According to DFT-HSE06, the C-C pair (C_N–C_N) in sinoite (Si2N2O) (charge 0, spin 1, about C1 symmetry, nucleus: Si with 1 O at 1.62 Å, 2 N at 1.72 to 1.73 Å and 1 C at 1.80 Å, 4.15 Å from the atom with the most spin) has a site spin magnetisation (Voronoi-cell integration) of 0.015 electrons, a PAW-sphere s spin population of the atom of -0.004 electrons, a site-projected net spin of p character (PAW sphere) of -0.005 electrons and an atomic d spin population ρ_d (PAW sphere) of 0.008 electrons.
According to PBEsol on HSE06 geometries, the Al-vacancy pair (Al_Zr–V_O) in HfZrO4 (space group Pc) (polar orthorhombic phase, alternating Hf/Zr (001) layers, charge state 0, S = 1/2, O site coordinated by 2 Hf and 2 Zr (average distance 2.19 Å), approximately C1 symmetry) has a total net spin on aluminum atoms of 0.00 electrons, a total net spin on hafnium atoms of 0.32 electrons, a total net spin on oxygen atoms of 0.32 electrons and a total net spin on zirconium atoms of 0.36 electrons.
At the HISS level, N_O in amorphous Ga-Zn oxide (Ga:Zn = 2:1) (averaged over sites, Fermi level at E_C, chemical potentials from ½N2 and ½O2) (remark: a learned potential made the glass; not checked against measurements, and a related check on crystals missed; a single hole may be bound too weakly) shows a formation energy in charge state 0 of 4.69 eV.
At the PBEsol on r2SCAN geometries level, vacancy-mediated vanadium diffusion in Ta2AlC (space group P63/mmc) (replacing aluminum, with an aluminum-site vacancy as its partner) (remark: not checked against measurements; a lower resting form in this method isn't counted; activation energies built on it missed their lab check) shows a migration energy in the (001) plane of 1.10 eV and a highest transition-state energy among the impurity hops, referenced to the ground-state impurity–vacancy complex of 1.10 eV.
According to DFT-r2SCAN, Ti impurity at the coincidence interface of (111)-oriented Cu and (110)-oriented Mo (energetically most stable site, one solute per 1.11 nm², matched 10:8 in surface cells, 5.3° rotated, Mo at 0.3% and -1.7% strain) (remark: an idealized interface, with no sites tried inside the Mo) has a solute-to-nearest-Cu distance for the Ti solute of 2.54 angstrom, a solute-to-nearest-Mo distance for the Ti solute of 2.65 angstrom, a Ti solute charge from Bader analysis of 1.30 e, a μ_Hirshfeld(Ti solute) of 0.00 μB and a Voronoi cell volume of the Ti solute of 13.2 Å^3.
According to DFT-r2SCAN, near-interface N vacancy in Si3N4/Si(111) (d = 5.4 Å into a-Si3N4 from interface 1, 3 Si nearest neighbors, E_F − E_V(Si) = 0, N2-molecule chemical potential) (remark: one site in one model; the defect moves or rebonds away from this site; not checked against measurements) has a defect formation energy in charge state -1 of 3.72 eV.
At the PBEsol ΔSCF on r2SCAN+rVV10 geometries level, a C atom (in C6H18N3Sn; bonded to 3 H and N; one of 6 alike) of the adsorbed product of the step Sn(NMe2)4 → Sn(NMe2)3* + NMe2* on bare TiN(100) (coverage 0.86 per nm²) (remark: not checked against measurements; the product may have lower forms; the hole is probably overscreened in this small cell) shows a vacuum-referenced C 1s binding-energy shift (using the adsorbate-free surface work function) relative to C bonded to 3 H and N in gaseous Sn(NMe2)4 of -1.89 eV.
At the HISS level, a regular near-interface Hf-O bond for (100)-oriented orthorhombic Hf0.5Zr0.5O2 on amorphous Al2O3 (0.0 Å into the amorphous Al2O3 from interface 1, total charge 0, reaction: among the atoms of Hf-O + H2O, a step that breaks Al-O, Al-O, Al-O and O-H and forms Zr-O, Hf-O, Al-O, Al-O, Al-O and O-H) (remark: one path at one site in one model; not checked against measurements) shows a reaction energy of -0.08 eV.
According to CCSD(T)//ωB97X-D3(BJ), the gas-phase dissociation PMe2Ph → PMe2 + Ph (remark: not checked against measurements) has a BDE at 0 K of 3.62 eV.
At the RPBE//rev-vdW-DF2 level, the reaction Mo((CH3)3CN)2(N(CH3)2)2* → Mo(CH3C(CH2)(CH3)N)((CH3)3CN)(N(CH3)2)2* + H* on Mo(321) precovered with 5.4 CH3 per nm² (supercell area of 1.67 nm²) (remark: the layer rearranges into a higher form than its reference, and a lower one may exist; an adsorbed state may be short-lived; the search may have missed a lower arrangement of the layer; the reactant is unbound in this method, so this means little) shows a transition-state energy relative to the adsorbed reactant of 0.65 eV.
According to PBE0-D3(BJ)/SMD//B3LYP-D4 with no outer waters and a literature proton hydration energy, the aqueous equilibrium [Au(NO3)(H2O)] ⇌ [Au(NO3)(OH)]⁻ + H⁺ (ligand, in any protonation state: nitrate) (remark: the same calculation in ωB97M-V/SMD missed its lab check; the method's mean absolute error on like measurements is 4.1 log units) has an ionisation constant pKa at 25 °C of 4.3.
According to DFT-r2SCAN, an O atom (bonded to 2 In and 1 Ga; 3.06 Å from the defect) at an O vacancy (charge 0; the missing O was bonded to 3 Ga; nearest metals Ga at 1.6 Å, Ga at 1.7 Å, Ga at 2.3 Å, Ga at 2.9 Å and Ga at 3.1 Å) in amorphous ternary oxide containing indium and gallium in a mole ratio of 1 to 2 (remark: not checked against measurements; a learned potential made the glass; with the core hole its sign may differ) has an initial-state O 1s core-level binding energy shift relative to the O average in the defect-free film of -0.15 eV and an initial-state oxygen 1s core-electron binding energy minus that of the same atom without the defect of -0.14 eV.
According to RPBE-D3//r2SCAN+rVV10, B2H6 on Si(111) terminated by one Cl atom per surface Si atom (associative (non-dissociative) adsorption at 0.87 nm⁻²) (remark: not checked against measurements) has an E_ads (negative for stable adsorption) of -0.18 eV.
According to r2SCAN-D4/SMD//B3LYP-D4, the aqueous cleavage of the Si-O bond of Si(OH)3-OPO(OH)2 (a cluster model of phosphosilicate glass) by HF2⁻ with NH4⁺ (3 further explicit waters, etchant at 1 mol/L, its parts already together, associative path) (remark: this method missed its lab check) has a ΔG(separated reactants → reactant complex) at 25 °C of -36.0 kJ/mol, a G_rel of the 1st TS (Si–F formation with 2-fold H transfer, 25 °C, separated reactants as reference) of -3.3 kJ/mol, a G_rel of the intermediate (adduct, 25 °C, separated reactants as reference) of -39.2 kJ/mol, a ΔG‡ of the second TS (Si–O scission with H transfer, 25 °C) measured from the separated reactants of -29.2 kJ/mol and a product-complex free energy at 25 °C, referenced to the free reactants of -52.6 kJ/mol.
According to RPBE//r2SCAN+rVV10, the reaction Y* + 3 Hdmae(g) → Y vacancy holding 3 H + Y(dmae)3(g) (dmae = 2-dimethylaminoethoxide) at a top Y atom (originally bonded to 5 O) on adsorbate-free Y2O3(111) (bixbyite) (1.94 nm² supercell) (remark: r2SCAN+rVV10 missed its lab check on which materials etch) has an energy of the overall reaction per atom removed of 0.29 eV.
According to DFT-HSE06, F at an O vacancy near the interface of SiO2 with relaxed Si0.25Ge0.75(001) (0.0 Å into the a-SiO2 from interface 1) (remark: one site in one model; its depth differs with its charge) has a net spin magnetic moment in charge state -1 of 0.00 μB, a d_min of the F atom (bond to Si, q = -1) of 1.602 angstrom and an IAO-based partial atomic charge on F at total charge -1 of -0.55 e.